Simulation summary

When Ba4Pt2ZnCuSb4 (Imm2) is calculated with DFT-r2SCAN (remark: doubtful: the cell and its end members may not have kept one structure), the energy of mixing from Ba2PtCuSb2 and Ba2PtZnSb2 in the P-6m2 structure is -29.75 meV/atom.
We ran DFT (LDA) on ordered Cd0.5Hg0.25Zn0.25Te (Pmm2) and found that its bulk modulus is 48 GPa.